{"formula": "Be2HfF8", "sg": "P4/nnc", "xc": "DFT-HSE06", "calculated E_g [eV]": 9.10}
{"formula": "VMgO2", "sg": "I41/amd, tetragonal", "xc": "DFT-r2SCAN", "calculated E_g [eV]": 1.64}
{"formula": "ordered Hf0.25Ti0.75FeSb", "sg": "P-43m, cubic", "xc": "DFT-r2SCAN", "calculated E_g [eV]": 0.00}
{"formula": "Pb4ZrTi3O12", "sg": "I4mm", "xc": "DFT-r2SCAN", "calculated E_g [eV]": 2.42}
{"formula": "Ga5Tl3O12", "sg": "Pc, monoclinic", "xc": "r2SCAN+rVV10", "calculated E_g [eV]": 1.09}
{"formula": "V2SiO4", "sg": "Pmma, orthorhombic", "xc": "DFT-HSE06", "calculated E_g [eV]": 2.43}
{"formula": "CuBeAlSi2S7", "sg": "P31", "xc": "DFT-HSE06", "calculated E_g [eV]": 2.73}
{"formula": "DyRu2SiC", "sg": "Cmcm", "xc": "DFT-r2SCAN", "remark": "4f levels left out", "calculated E_g [eV]": 0.00}
{"formula": "YSc2Hf6Al3", "sg": "P4/mmm", "xc": "DFT-r2SCAN", "calculated E_g [eV]": 0.00}
{"formula": "Sn7GeO16", "sg": "Immm", "xc": "DFT-HSE06", "calculated E_g [eV]": 2.84}
{"formula": "NiW2C3", "sg": "R3m, rhombohedral", "xc": "DFT-r2SCAN", "calculated E_g [eV]": 0.00}
{"formula": "HfPbCa2O6", "sg": "P21/c, monoclinic", "xc": "G0W0 with spin-orbit coupling", "calculated E_g [eV]": 4.33}